First-principles data

Calculations on TiSiGe (0 0 1) [P2/c] (d_slab = 9.0 Å) with r2SCAN meta-GGA yield a density of states within about 0.2 eV of the Fermi level of 0.513 states/eV per atom.

With GGA-PBEsol, we obtain for PbSi2Ge3 (0 1 0) [Imm2] (d_slab = 18.3 Å) a density of states within about 0.2 eV of the Fermi level of 0.174 states/eV per atom.

With GGA-PBE, we obtain for Ga3AsSb2 [P3m1] (remark: doubtful) a density of states within about 0.2 eV of the Fermi level of 0.025 states/eV per atom.

Calculations on Ga2Ta3 (1 0 0) [P4/mbm] (d_slab = 13.7 Å) with GGA-PBEsol yield a density of states within about 0.2 eV of the Fermi level of 0.580 states/eV per atom.

Calculations on the (0001) surface of C40 NbSi2 [P6422] (11.0 Å film) with DFT-LDA yield a density of states within about 0.2 eV of the Fermi level of 0.774 states/eV per atom.

With GGA-PBE, we obtain for PdNi2 (10-10) [P-3m1] (d_slab = 6.9 Å) a density of states within about 0.2 eV of the Fermi level of 1.659 states/eV per atom, a spin polarisation near the Fermi level of -76.09 % and a largest spin moment on one atom of 0.856 μB.

With GGA-PBE, we obtain for IrPt3 [P4/mmm] a density of states within about 0.2 eV of the Fermi level of 1.702 states/eV per atom.

Calculations on a (110)-oriented film of CrCo (~9 Å thick ({100} of the parent cubic lattice)) with DFT-LDA yield a density of states within about 0.2 eV of the Fermi level of 1.324 states/eV per atom.

Calculations on Ni3Al2Sb2 (0 1 0) [Cm] (d_slab = 3.9 Å) with r2SCAN meta-GGA yield a density of states within about 0.2 eV of the Fermi level of 0.634 states/eV per atom.

With r2SCAN meta-GGA, we obtain for the (110) surface of Ta2W2TiC5 [I4/mmm] (6.6 Å film) a density of states within about 0.2 eV of the Fermi level of 0.511 states/eV per atom.

With DFT-LDA, we obtain for Cr2SbTe (11-20) [P-6m2] (d_slab = 6.0 Å) a density of states within about 0.2 eV of the Fermi level of 0.573 states/eV per atom, a spin polarisation near the Fermi level of 25.62 % and a largest spin moment on one atom of 3.840 μB.

With revPBE, we obtain for In2GaTe2Se (11-20) [P3m1] (d_slab = 8.4 Å) a density of states within about 0.2 eV of the Fermi level of 0.215 states/eV per atom.

Calculations on hexagonal diamond Sn [P63/mmc] with PBE+D3(BJ) yield a density of states within about 0.2 eV of the Fermi level of 0.044 states/eV per atom.

With r2SCAN meta-GGA, we obtain for FeB-type ZrSi (0 0 1) (d_slab = 5.3 Å) a density of states within about 0.2 eV of the Fermi level of 0.917 states/eV per atom.

With BLYP, we obtain for a (001)-oriented film of FeCoNi (around 12 Å in thickness, indices relative to the ordered structure's axes) a density of states within about 0.2 eV of the Fermi level of 0.913 states/eV per atom, a spin polarisation near the Fermi level of -68.00 % and a largest spin moment on one atom of 2.887 μB.

Calculations on the (11-20) surface of CoPd [R-3m] (4.0 Å film) with DFT-LDA yield a density of states within about 0.2 eV of the Fermi level of 1.767 states/eV per atom, a spin polarisation near the Fermi level of -80.20 % and a largest spin moment on one atom of 2.062 μB.

Calculations on the (010) surface of Hf3ZrCN [Amm2] (11.3 Å film) with GGA-PBE yield a density of states within about 0.2 eV of the Fermi level of 0.726 states/eV per atom.

With GGA-PBEsol, we obtain for InAlTe3 [R-3] (remark: doubtful) a density of states within about 0.2 eV of the Fermi level of 0.023 states/eV per atom.

Calculations on 2H-TaS2 with DFT-LDA yield a density of states within about 0.2 eV of the Fermi level of 0.753 states/eV per atom.

With GGA-PBEsol, we obtain for PtPdGeSi (1 0 0) [Pmn21] (d_slab = 3.6 Å) a density of states within about 0.2 eV of the Fermi level of 0.567 states/eV per atom.

Calculations on MnFeP2 [Pmn21] with GGA-PBE yield a density of states within about 0.2 eV of the Fermi level of 0.596 states/eV per atom, a spin polarisation near the Fermi level of -55.76 % and a largest spin moment on one atom of 0.760 μB.

Calculations on Mn2FeNi [P4/mmm] with DFT-LDA yield a density of states within about 0.2 eV of the Fermi level of 1.331 states/eV per atom, a mean Fermi velocity of 2.075 10⁵ m/s, a spin polarisation near the Fermi level of 14.92 % and a largest spin moment on one atom of 2.422 μB.

With GGA-PBE, we obtain for the (100) surface of La4BiSb [I4mm] (9.4 Å film) (remark: doubtful) a density of states within about 0.2 eV of the Fermi level of 1.401 states/eV per atom.

With DFT-LDA, we obtain for the (11-20) surface of PdAuSn2 [P-3m1] (8.3 Å film) (remark: doubtful) a density of states within about 0.2 eV of the Fermi level of 0.528 states/eV per atom.

With r2SCAN meta-GGA, we obtain for TiFe [Pm-3m] a density of states within about 0.2 eV of the Fermi level of 0.188 states/eV per atom and a mean Fermi velocity of 5.999 10⁵ m/s.

Calculations on a (001)-oriented film of VC (t ≈ 8 Å, outermost V atoms replaced with Ti) with GGA-PBE yield a density of states within about 0.2 eV of the Fermi level of 0.350 states/eV per atom.

Calculations on cementite-type Pd3P (0 1 0) (d_slab = 3.7 Å) with GGA-PBEsol yield a density of states within about 0.2 eV of the Fermi level of 0.771 states/eV per atom.

With PBE+rVV10L, we obtain for the (100) surface of Pd4S [P-421c] (7.7 Å film) a density of states within about 0.2 eV of the Fermi level of 0.637 states/eV per atom.

Calculations on TiMoC (11-20) [P3m1] (d_slab = 7.5 Å) with GGA-PBEsol yield a density of states within about 0.2 eV of the Fermi level of 0.797 states/eV per atom.

Calculations on alpha-Hf (0001) (d_slab = 22.7 Å) with GGA-PBEsol yield a density of states within about 0.2 eV of the Fermi level of 1.020 states/eV per atom.

Calculations on Pt2GeSi (1 0 0) [Pmma] (d_slab = 4.9 Å) with DFT-LDA yield a density of states within about 0.2 eV of the Fermi level of 0.184 states/eV per atom.

With GGA-PBEsol, we obtain for ZrTiN2 (0 1 0) [Pmmn] (d_slab = 4.5 Å) a density of states within about 0.2 eV of the Fermi level of 0.485 states/eV per atom.